DFT results

Task: estimate the r2SCAN result for B$_2$TaTi [No. 38].
Answer: ħΩ_p 5.0 eV, RMS Fermi speed 0.53 ×10⁶ m/s, density of states at the Fermi level for both spins 0.37 per eV per atom, λ$_e$-ph 0.30, electron–phonon transport coupling constant λ$_{tr}$ 0.32 and energy below which phonons contribute 50% of the transport coupling constant λ$_{tr}$ 36 meV

Task: estimate the r2SCAN result for OSc$_2$Y$_2$ [No. 123].
Answer: ħΩ_p 3.4 eV, RMS Fermi speed 0.30 ×10⁶ m/s, density of states at the Fermi level for both spins 1.03 per eV per atom, λ$_e$-ph 0.55, electron–phonon transport coupling constant λ$_{tr}$ 0.60 and energy below which phonons contribute 50% of the transport coupling constant λ$_{tr}$ 14 meV

Task: estimate the PBEsol+SOC result for NiSbSe [No. 198].
Answer: ħΩ_p 3.1 eV, RMS Fermi speed 0.37 ×10⁶ m/s, electron–phonon coupling-weighted log-average phonon energy ħω_log 16 meV, α²F(ω)/ω-weighted RMS phonon energy 18 meV, λ⟨ω²⟩ 90 meV² and phonon energy at 50% of the integrated e-ph coupling strength λ 17 meV

Task: estimate the r2SCAN result for CInNb$_2$ MAX phase.
Answer: ħΩ_p 4.2 eV, RMS Fermi speed 0.50 ×10⁶ m/s, density of states at the Fermi level for both spins 0.43 per eV per atom, λ$_e$-ph 0.39, electron–phonon transport coupling constant λ$_{tr}$ 0.41 and energy below which phonons contribute 50% of the transport coupling constant λ$_{tr}$ 22 meV

Q: What does r2SCAN give for N$_2$ScZr [No. 166]?
A: The ω$_p$ (E ∥ a) is 6.7 eV and the ħω_p,c is 6.3 eV.

Task: estimate the r2SCAN result for Cu$_4$KSe$_3$ [No. 123].
Answer: ω$_p$ (E ∥ a) 2.6 eV and ħω_p,c 1.2 eV

Task: estimate the r2SCAN result for CaC2-type LuC2 [I4/mmm].
Answer: ħΩ_p 7.4 eV, RMS Fermi speed 1.10 ×10⁶ m/s, electron–phonon coupling-weighted log-average phonon energy ħω_log 21 meV, α²F(ω)/ω-weighted RMS phonon energy 46 meV, λ⟨ω²⟩ 1300 meV² and phonon energy at 50% of the integrated e-ph coupling strength λ 13 meV

Task: estimate the PBEsol result for FePt$_2$Ti [No. 139].
Answer: majority-spin plasma energy 3.3 eV, N(E$_F$) for majority spin 0.22 per eV per atom, λ (majority spin) 0.17, λ$_{tr}$ (majority spin) 0.20, plasma frequency of the minority-spin carriers 3.6 eV and minority-spin density of states at the Fermi level 0.36 per eV per atom